Calculated properties

When a Zn atom (in CH3Zn; bonded to C, and to 3 Ir of the surface) of reacted ZnMe2 (split into CH3Zn (on Ir) and CH3 (on Ir)) on clean Ir(111) surface (coverage = 0.98/nm2) is calculated with r²SCAN+rVV10 (remark: other products may be lower), the bond length Zn-C is 1.93 Å, the shortest bond length Zn-Ir (to the surface) is 2.59 Å, the longest bond length Zn-Ir (to the surface) is 2.65 Å and the height above the adsorbate-free surface's top heavy atom is 2.1 Å.